Q: What does DD-PBE0 on HSE06 geometries give for Cl on O's site next to Sr on Zr's site in monoclinic ZrO2 (P21/c) (charge -2, spin 1/2, on the O site with 3 Zr at a mean 2.09 Å, about C1 symmetry, nucleus: Zr with 6 O at 2.03 to 2.30 Å and 1 Cl at 2.49 Å, with the most spin)?
A: The Voronoi spin population of the atom is 0.388 electrons.

Task: estimate the harmonic transition-state theory on optB88-vdW//rev-vdW-DF2 result for the reaction Al(CH3)3Cl* → Al(CH3)2Cl* + CH3* on Ni(111) (remark: the same calculation in rev-vdW-DF2 missed its lab check on barriers; a bond is so stretched that an adsorbate may be little more than its pieces; only an estimate, as no saddle converged).
Answer: 200 °C forward rate constant, log10(k/s⁻¹) 11.9, 300 °C forward rate constant, log10(k/s⁻¹) 12.0 and 400 °C forward rate constant, log10(k/s⁻¹) 12.0

Q: What does r2SCAN+rVV10 give for an N atom (in a molecule with no bond to the surface; bonded to 2 C and Hf; one of 3 alike) of intact adsorbed HfCp(NMe2)3 on bare MgO(100) (coverage 0.71 per nm²)?
A: The nitrogen–carbon bond length is 1.46 Å, the nitrogen–hafnium bond length is 2.09 Å and the vertical position with respect to the top non-H surface atom prior to adsorption is 2.7 Å.

Q: What does r2SCAN+rVV10//rev-vdW-DF2 give for cyclo[CH(SiCl2)CHCHCHCH]* on Si/Ti-terminated Ti5Si3(0001) (remark: the same calculation in rev-vdW-DF2 missed its lab check; run without spin, with rev-vdW-DF2's change with spin added; the program warned about an electronic state; some starts fell apart, so it may be short-lived)?
A: The ΔE_form (ref. HCl(g), SiH4(g), CH4(g), H2(g)) is 1.82 eV.

Task: estimate the ωB97M(2) with measured sublimation enthalpies result for the reaction CoCp(CO)2(g) + 5 O2(g) → Co(s) + 5 CO2(g) + 2 CO(g) + 5/2 H2(g) (remark: the same calculation in ωB97M-V missed its lab check).
Answer: reaction enthalpy at 298 K -18.47 eV

Task: estimate the r2SCAN+rVV10//rev-vdW-DF2 result for the reaction (CH3)2NNH2* → N(CH3)2* + NH2* on Mo(110) precovered with 1.8 CH2CHCHCH2 per nm² (1.12 nm² cell) (remark: the same calculation in rev-vdW-DF2 missed its lab check on clean surfaces' barriers; the layer has a lower arrangement that the search missed).
Answer: reaction barrier measured from the adsorbed reactant 0.29 eV and difference in gas-referenced transition-state energy between the covered and clean surfaces (covered − clean) 0.27 eV

Task: estimate the r2SCAN on HSE06 geometries result for the Zr_Hf–Zr_Hf complex in monoclinic hafnium oxide (P21/c, No. 14) (charge -1, spin 1/2, about C1 symmetry, nucleus: Hf with 7 O at 2.05 to 2.24 Å, 3.43 Å from the atom with the most spin).
Answer: Voronoi spin population of the atom 0.023 electrons

Task: estimate the HSE06-D3(BJ)//r2SCAN+rVV10 result for the reaction NH2(g) + H* → NH3(g) (abstraction by a radical) at a surface C atom on H-terminated diamond(110) (surface cell area 1.07 nm²) (remark: r2SCAN+rVV10 missed its lab check on barriers).
Answer: energy barrier measured from the adsorbed state 0.18 eV, ΔE‡ measured from the infinitely separated reactants 0.03 eV, activation energy of the reverse reaction starting from the adsorbed products 0.84 eV and overall reaction barrier, maximum energy rise from any state to a subsequent state, including product desorption 0.23 eV

Task: estimate the r2SCAN + one-dimensional multiphonon theory with HSE06 coupling result for the C_N–B_Si complex in β-silicon nitride (N site surrounded by 3 Si atoms averaging 1.73 Å away, m_tot(q = +1) = 1 μB, m_tot(q = 0) = 0 μB) (remark: from an extrapolated curve; such values missed their lab check badly, and real capture can be far faster).
Answer: direct nonradiative multiphonon hole capture cross section at T = 300 K, initial charge state 0 4.9e-21 cm²

Task: estimate the hybrid DFT (HSE06) result for Hf on Al's site next to Y on Al's site in wurtzite AlN (P63mc) (charge -1, spin 1, about Cs symmetry, nucleus: Y with 5 N at 2.18 to 2.97 Å, part of the defect, 2.92 Å from the atom with the most spin) (remark: hardly checked against measurements for such a metal; the orbital term is left out, and may be large; the isotropic part lacks core polarization).
Answer: ⁸⁹Y Fermi contact coupling a_iso -16.7 MHz and ⁸⁹Y uniaxial hyperfine constant (A∥ − a_iso)/2 -3.48 MHz

Task: estimate the rev-vdW-DF2 result for the band of the skeletal bend at OH bonded to Ga and In (mixed with the skeletal bend at C bonded to three C and N; In-O stretch of OH bonded to Ga and In; one mode per cell) at the reacting site before the step O-SiH2(NHtBu)* + H2O → O-SiH2(OH)* + tBuNH2 (earlier: SiH2(NHtBu)2 binds at O-H and loses NHtBu as tBuNH2) on amorphous InGaZnO4 with 6.9 OH/nm² (1.2 nm² supercell) (remark: not checked against measurements; one small patch, and a learned potential made the glass; less sure, as it couples to atoms that were held).
Answer: IR band intensity per simulation cell (electric field along the surface normal) 0.0 km/mol

Task: estimate the DFT (r2SCAN) result for an O atom (bonded to 1 In and 2 Ga; 2.35 Å from the defect) at an O vacancy holding two H (charge +2; as one H on metal and a hydroxyl; the missing O was bonded to 2 In and 2 Ga; nearest metals Ga at 1.8 Å, In at 2.4 Å, Ga at 2.4 Å, In at 2.4 Å and Ga at 3.4 Å) in amorphous In-Ga-O with In:Ga = 3:1 (remark: such values missed their lab check; a learned potential made the glass; the sign means little, as η is near 1).
Answer: ¹⁷O C_Q -5.87 MHz and η_Q 0.95

Q: What does HSE06 on r2SCAN+rVV10 geometries give for GaN (wurtzite), Fe content 4.17% of cation sites (zero external stress, single Ga46Fe2N48 SQS cell, lowest-lying free (unconstrained) switching path found, 48-f.u. cell) (remark: not checked against measurements)?
A: The activation barrier for ferroelectric switching is 113.7 meV per formula unit.

Q: What does r2SCAN ΔSCF on HSE06 geometries give for an O atom (bonded to 2 Si at 1.56 to 1.71 Å with an angle of 134°; 1.8 Å from the defect's centre; 5.9 Å into the amorphous SiO2 from the other interface) at an O vacancy (charge +2; 5.8 Å into the amorphous SiO2 from the interface) in a stack of orthorhombic Hf0.5Zr0.5O2(100) on amorphous SiO2 (remark: atoms' shifts narrowly missed their lab check; one small model of the interface; the alloy is an ordered stand-in)?
A: The O 1s core-level shift relative to the same atom in the defect-free structure is 2.83 eV.

Task: estimate the RPBE result for TiO2 (I41/amd) (anatase structure, in tension along [001], other stresses relaxed) (remark: not checked against measurements; in r2SCAN an instability sets in before the peak).
Answer: engineering strain corresponding to the ideal tensile strength 20 %

Task: estimate the PBEsol ΔSCF on HSE06 geometries result for an O atom (bonded to 1 H at 0.96 Å and 2 Hf at 2.11 to 2.19 Å; bonded to the added H; 2.3 Å into the amorphous HfO2 from the interface) at an O vacancy with added 2 H (charge +2; 1.4 Å into the amorphous HfO2 from the interface) in a stack of HfO2 on (001) silicon (remark: atoms' shifts narrowly missed their lab check; one small model of the interface; the passivant doesn't stay bonded at the defect).
Answer: O 1s binding energy shift relative to the average inside the defect-free amorphous HfO2 1.79 eV, initial-state (IS) core-level shift ΔE_IS of O 1s, with the mean binding energy inside the defect-free amorphous HfO2 taken as zero 1.30 eV and O 1s binding energy shift arising from final-state effects, relative to the average line inside the amorphous HfO2 in the absence of the defect 0.49 eV

Q: What does rev-vdW-DF2 give for SiH3CH3 on Cl-precovered (7.2 Cl/nm²) Ru/Si-terminated CsCl-type RuSi(110) (0.97 nm² surface supercell) (remark: this method missed its lab check on clean surfaces; the layer rearranges into a higher form than its reference, and a lower one may exist; it may split as it lands)?
A: The ΔE_ads relative to the clean surface (positive = weaker adsorption) is 0.64 eV.

Task: estimate the r2SCAN on HSE06 geometries result for Ru on Ti's site in tetragonal SrTiO3 (I4/mcm) (charge +2, spin 1, about C1 symmetry, nucleus: O with 1 Ru at 1.88 Å, 1 Ti at 2.12 Å and 2 Sr at 2.70 to 2.73 Å, 1.88 Å from the atom with the most spin) (remark: some of the distortion may be the host's own; in a test radical the isotropic part was over 25% off the all-electron value).
Answer: ¹⁷O isotropic hyperfine coupling constant -5.66 MHz and anisotropic ¹⁷O hyperfine coupling constant b (A∥ = a + 2b) -8.82 MHz

Task: estimate the r2SCAN+rVV10 result for Hf0.5Zr0.5O2 + 6.25 at.% Er (cation basis), orthorhombic Pbca, antipolar, with 1.56% of O sites empty to balance the dopant charge (in-plane lattice fixed to the polar phase's (111) plane at 0% biaxial strain, most stable orientation of this phase, one Hf15Zr15Er2O63 special quasirandom structure).
Answer: effective coordination number (ECN) of O 3.4 and average bond length of O 2.143 Å

Task: estimate the harmonic transition-state theory on RPBE//rev-vdW-DF2 result for CHC* → C2* + H* on Al/Cu-terminated η2-CuAl(001) (axes b < c < a).
Answer: 200 °C forward rate constant, log10(k/s⁻¹) 1.4, 300 °C forward rate constant, log10(k/s⁻¹) 3.3, 400 °C forward rate constant, log10(k/s⁻¹) 4.6 and 300 °C reverse rate constant per site at unit coverages, log10(k/s⁻¹) 6.6

Q: What does r2SCAN+rVV10//rev-vdW-DF2 give for the detachment of the cod ligand from adsorbed Pt(cod), leaving adsorbed Pt and adsorbed cod, on Pt(111) (cod: 1,5-cyclooctadiene) (remark: the same calculation in rev-vdW-DF2 missed its lab check; a much lower path may exist; DFT didn't follow the whole path)?
A: The reaction barrier measured from the adsorbed reactant is 2.09 eV.

Task: estimate the DFT (r2SCAN) result for an O atom (bonded to 1 In, 2 Ga and 1 Zn; 3.25 Å from the defect) at interstitial H (charge -1; as a hydroxyl; nearest metals Ga at 2.4 Å, Ga at 2.5 Å, In at 2.6 Å, Ga at 2.7 Å and In at 2.9 Å) in amorphous oxide with a metal composition of In:Ga:Zn = 2:3:1 (remark: such values missed their lab check; a learned potential made the glass; it may ionize in a larger cell; metals trap two of the electrons, and in HSE06 such forms are almost never as stable as charge +1).
Answer: ¹⁷O C_Q 1.46 MHz and η_Q 0.53

Task: estimate the DFT (r2SCAN) result for an O atom (bonded to 3 Ga; 2.47 Å from the defect) at an O vacancy holding two H (charge +2; as one H on metal and a hydroxyl; the missing O was bonded to 3 Ga; nearest metals Ga at 1.9 Å, Ga at 2.3 Å, Ga at 2.5 Å, Ga at 2.7 Å and Ga at 2.9 Å) in amorphous Ga2O3 (remark: not checked against measurements; a learned potential made the glass; without the cell's charged background, about 0.2 eV higher per unit of positive charge; with the core hole its sign may differ).
Answer: initial-state chemical shift of the O 1s binding energy from its mean in the defect-free film -0.31 eV and initial-state contribution to the O 1s binding energy shift, referenced to the same atom with no defect present 0.23 eV

Q: What does DFT (PBEsol) give for the band of the Mo-Cl stretch of Cl bonded to Mo (one mode per cell) at the reacting site after the step O-H* + O-MoCl4* → (O)2MoCl3* + HCl (earlier: MoCl5 binds at O-H and loses Cl as HCl) on amorphous SiO2 with 4.1 OH/nm² (1.5 nm² supercell) (remark: not checked against measurements; one small patch, and a learned potential made the glass; another conformer than in r2SCAN+rVV10; the product may have lower forms; less sure, as it couples to atoms that were held)?
A: The IR band intensity per simulation cell (electric field along the surface normal) is 27 km/mol.